DFT results

Task: estimate the r²SCAN result for a Zn atom (bonded to 4 O at 1.86 to 2.21 Å) in amorphous Ga-Zn oxide (Ga:Zn = 1:2) (defect-free, quenched sample 4) (remark: such values missed their lab check; a learned potential made the glass).
Answer: ⁶⁷Zn NQCC (C_Q) 44.4 MHz and η$_{Q}$ 0.69